{"formula": "dehydrated amorphous SiO2 with strained, exposed Si sites and 1.4 free OH/nm²", "case": "intact adsorbed Mo(C6H6)2, at a coverage of 0.69/nm²", "xc": "r2SCAN on r2SCAN+rVV10 geometries", "remark": "one small patch, and a learned potential made the glass; the surface is metastable, as it has a lower form", "shift of the vacuum level by the adsorbate (relative to the adsorbate-free surface) [eV]": -1.59}
{"formula": "fluorinated monoclinic HfO2(-111), with 18.3 F per nm²", "case": "intact adsorbed SiHMe3, coverage 0.76 per nm²", "xc": "r2SCAN on r2SCAN+rVV10 geometries", "remark": "the surface is metastable, as it has a lower form; a bond of the surface opens", "shift of the vacuum level by the adsorbate (relative to the adsorbate-free surface) [eV]": -0.60}